Computed values

Ga2Al3S8 (space group C2/m) was studied in PBEsol, where its Debye temperature derived from elastic moduli equals 427.4 K.
Al3CoTa2 (space group No. 166) (at 10 GPa) was studied in LDA, where its cell volume per atom equals 13.4 Å³ per atom.
Within r2SCAN, Heusler Fe2GaTi is found to have a density of states N(E) averaged over approximately EF ± 0.4 eV of 0.738 states/eV per atom, an electron spin polarization in an energy window around EF of -79.56 % and a maximum spin magnetic moment on a single atom of 0.793 μB.
Within r2SCAN, BaCa3Ge4Zn4 (space group No. 12) is found to have a cell volume per atom of 23.2 Å³ per atom.
Within PBEsol, KNa2RbSSe (space group No. 44) is found to have a bulk modulus K of 23 GPa.
Within r2SCAN, AsB3GaSb3 (space group No. 25) is found to have a D_calc of 5.849 g/cm^3, a mean nearest-neighbour distance of 2.231 Å, a unit-cell parameter a of 3.778 Å, a b-axis length of 7.551 Å, a lattice parameter c of 5.397 Å and an average B-site bond length (4 nearest neighbors) of 2.275 Å.
MgSe6Zn5 (space group No. 156) was studied in PBEsol, where its heat of formation equals -0.75 eV per atom.
Within r2SCAN, Ga7N2P5 (space group No. 160) is found to have a unit-cell parameter a of 3.682 Å, a lattice parameter c of 63.02 Å, a D_calc of 4.519 g/cm^3 and a mean nearest-neighbour distance of 2.188 Å.
Within PBEsol, Rb2ZnO2 (space group I4/mmm) is found to have a static εr of 6.9.
Within LDA, Ba2TaO4 (space group I4/mmm) (at 6 GPa) is found to have a calculated energy gap of 0.00 eV.
Within r2SCAN, alpha-cristobalite O2Si (space group No. 92) (-0.5% biaxial strain in the (001) plane) is found to have a strain energy of 0.365 meV atom⁻¹ and an average in-plane normal stress (+ tensile, − compressive) of -0.287 GPa.
HfMoNb2 (space group No. 123) (+4.5% shear strain between [001] and [100]) was studied in PBEsol, where its density of states N(E) averaged over approximately EF ± 0.2 eV equals 1.186 states/eV per atom, its ⟨vF⟩ equals 4.322 10⁵ m/s, its strain energy equals 4.590 meV atom⁻¹ and its shear stress component equals 1.887 GPa.
Within LDA, AlB4Ti (space group No. 191) (1 + 1 superlattice) is found to have a cell volume per atom of 8.2 Å³ per atom.
Within TASK, InLaSiZn2 (space group No. 107) (on the lattice of Mg2LaInSi) is found to have a density of states N(E) averaged over approximately EF ± 0.2 eV of 0.534 states/eV per atom.
Within r2SCAN+D3(BJ), SSe5Te2W4 (space group No. 1) is found to have a me* of 0.52 m_0.
Within r2SCAN, GaPtTi (space group No. 194) is found to have a cell volume per atom of 15.3 Å³ per atom.
Within PBEsol, Al4NP3 (space group No. 38) is found to have a min. optical phonon freq. at Γ (imag. as negative) of 91.64 cm-1.
Within DD-r2SCANH, CdMg5O6 (space group No. 164) is found to have a calculated direct band gap of 5.634 eV.
CGeSc2Ti (space group No. 123) was studied in PBEsol (remark: without LO-TO splitting), where its highest phonon wavenumber at q = 0 (without LO–TO splitting) equals 624 cm-1.
Within PET-OMAD-S (machine-learned potential), Se3W (space group No. 204) is found to have a bulk modulus K of 76 GPa.
Within r2SCAN+rVV10, Ba3Bi2Se6 (space group R-3m) is found to have a D_calc of 6.050 g/cm^3, a mean nearest-neighbour distance of 3.107 Å, a unit-cell parameter a of 4.435 Å, a lattice parameter c of 63.02 Å and an average Ba-site bond length (6 nearest neighbors) of 3.243 Å.
Ca2F6Mg (space group No. 162) (+3% uniaxial strain along [0001]) was studied in r2SCAN, where its min. optical phonon freq. at Γ (imag. as negative) equals -64.95 cm-1, its one-third of the trace of the high-frequency dielectric tensor equals 2.065, its directionally averaged long-wavelength refractive index equals 1.437 and its signed birefringence (nε − nω) equals -0.036.
AgAlCuPt (space group No. 131) was studied in HISS, where its density of states N(E) averaged over approximately EF ± 0.2 eV equals 0.310 states/eV per atom.
AgIn2PS2 (space group I-4m2) was studied in LDA, where its elastic stiffness constant C33 equals 87.80 GPa, its elastic stiffness constant C44 equals 25.51 GPa, its Poisson's ratio (Voigt–Reuss–Hill average) equals 0.370, its longitudinal wave velocity of the polycrystalline aggregate equals 4.430 km s⁻¹, its vt (polycrystal) equals 2.014 km s⁻¹ and its Debye temperature derived from elastic moduli equals 234.4 K.